First-principles data

Calculations on La4O4SeS (C2/m, no. 12) with PET-OMAD-S (machine-learned potential) yield a Hill-averaged shear modulus GH of 38.66 GPa, a Hill-averaged Young's modulus of 102.5 GPa, a highest zone-center phonon frequency of the computed cell of 416.1 cm-1, a mixing energy relative to La2O2S and La2O2Se in the P-3m1 structure of 1.921 meV/atom, a Hill-averaged Poisson ratio of 0.325 and a longitudinal wave velocity of the polycrystalline aggregate of 4.954 km s⁻¹.